CuSc2B4O10 (No. 14) was studied in DFT-r2SCAN, where its elastic stiffness C44 equals 139 GPa, its elastic stiffness C55 equals 116 GPa, its elastic stiffness C66 equals 94.9 GPa, its elastic stiffness C15 equals 14.1 GPa, its elastic stiffness C25 equals 3.6 GPa and its elastic stiffness C35 equals 8.6 GPa.